Simulation summary

Calculations on inward hopping of H at the W (110) facet (the most weakly bound atom of an adsorbed layer of 15.8 H atoms/nm² (9 per cell), with the others left on the surface, from its most stable site on the surface to that up to 2.15 Å deep, no tunneling) with r²SCAN+rVV10 + harmonic transition-state theory on rescaled rev-vdW-DF2 geometries and vibrations (remark: not checked against measurements; rough, as the saddle is mainly a motion of other atoms; the saddle leads to a state with another adatom moved) yield a log10 of the rate constant in s⁻¹ (200 °C) of -0.8, a log10 of the rate constant in s⁻¹ (300 °C) of 1.7 and a log10 of the rate constant in s⁻¹ (400 °C) of 3.4. With BEEF-vdW + harmonic transition-state theory on rescaled rev-vdW-DF2 geometries and vibrations, we obtain for inward diffusion of N at the Si-terminated MnP-type RhSi(011) surface (axes b < a < c, 1.3 N atoms/nm², from its most stable site on the surface to that up to 2.15 Å deep) (remark: not checked against measurements) a log10 of the rate constant in s⁻¹ (200 °C) of -4.2, a log10 of the rate constant in s⁻¹ (300 °C) of -1.3 and a log10 of the rate constant in s⁻¹ (400 °C) of 0.8. Calculations on inward diffusion of N at the ferromagnetic Co(0001) surface (2.1 N atoms/nm², from its most stable site on the surface to that up to 2.15 Å deep) with BEEF-vdW + harmonic transition-state theory on rescaled rev-vdW-DF2 geometries and vibrations yield a log10 of the rate constant in s⁻¹ (200 °C) of -3.5, a log10 of the rate constant in s⁻¹ (300 °C) of -0.7 and a log10 of the rate constant in s⁻¹ (400 °C) of 1.3. With r²SCAN+rVV10 + harmonic transition-state theory on rescaled rev-vdW-DF2 geometries and vibrations, we obtain for inward hopping of O at the Si termination of C54-TiSi2(111) (axes a < b < c, the most weakly bound atom of an adsorbed layer of 10.3 O atoms/nm² (7 per cell), with the others left on the surface, from its most stable site up to 2.15 Å deep to that 2.15 to 4.3 Å deep) (remark: not checked against measurements; the clean surface is partly reconstructed; metastable, as a structure with another adatom moved lies lower; rough, as the saddle is mainly a motion of other atoms) a log10 of the rate constant in s⁻¹ (200 °C) of -7.8, a log10 of the rate constant in s⁻¹ (300 °C) of -4.2 and a log10 of the rate constant in s⁻¹ (400 °C) of -1.7.